crystal & system & functional & remark & min. Ti-Si bond distance [angstrom] & d$_{max}$(Ti–Si) [angstrom] & distance from surface Ti to the bonded Cl atom of the adsorbate [angstrom] & distance from surface Ti to the bonded Al atom of the adsorbate [angstrom] \\
\hline
bare C54-TiSi2(001) & surface Ti atom (bonded to 7 Si, and to Cl and Al of the adsorbate; 0.1 Å above the adsorbate-free surface's top heavy atom) beside reacted AlCl3 (inserted into a surface bond), coverage 0.64 per nm² & r²SCAN+rVV10 & the thin slab distorts; the surface is metastable, as it has a lower form; other products may be lower & 2.58 & 2.82 & 2.46 & 2.89 \\